Calculated properties

rhombohedral CoAuSe2 [R-3m] was studied in r2SCAN + spin-orbit coupling (remark: The undoped crystal's own electrons and holes change the coefficient by 10 μV/K or more up to 10²⁰ per cm³ at 300 K, up to 10²⁰ at 600 K and up to 10²¹ at 900 K, and the second set's often at heavier doping and lower temperature too. Those values, of which some even have their sign reversed, hang on the overlap, and on giving electrons and holes the same relaxation time. r2SCAN can close a real gap. HSE06 gives these bands a gap of 0.36 eV), where its undoped Seebeck coefficient at room temperature in the density-of-states scattering model equals -3 μV K⁻¹, its undoped Seebeck coefficient at 600 K in the density-of-states scattering model equals -5 μV K⁻¹ and its undoped Seebeck coefficient at 900 K in the density-of-states scattering model equals -10 μV K⁻¹.
monoclinic Sr2AuP [P21/m] was studied in r2SCAN + spin-orbit coupling (remark: The undoped crystal's own electrons and holes change the coefficient by 10 μV/K or more up to 10¹⁹ per cm³ at 900 K, and the second set's often at heavier doping and lower temperature too. Those values hang on the gap, and on giving electrons and holes the same relaxation time. r2SCAN usually makes a gap too narrow. HSE06 gives these bands a gap of 1.18 eV), where its undoped Seebeck coefficient at 600 K in the density-of-states scattering model equals -744 μV K⁻¹ and its undoped Seebeck coefficient at 900 K in the density-of-states scattering model equals -521 μV K⁻¹.
Within r2SCAN + spin-orbit coupling, Ga2SiS [I-42d] is found to have an undoped Seebeck coefficient at 900 K in the density-of-states scattering model of -739 μV K⁻¹.
Within r2SCAN + spin-orbit coupling, monoclinic Y2ScIn3Se6 [C2/m] (remark: The undoped crystal's own electrons and holes change the coefficient by 10 μV/K or more up to 10¹⁸ per cm³ at 900 K, and the second set's often at heavier doping and lower temperature too. Those values hang on the gap, and on giving electrons and holes the same relaxation time. r2SCAN usually makes a gap too narrow. HSE06 gives these bands a gap of 0.95 eV) is found to have an undoped Seebeck coefficient at 600 K in the density-of-states scattering model of 528 μV K⁻¹ and an undoped Seebeck coefficient at 900 K in the density-of-states scattering model of 346 μV K⁻¹.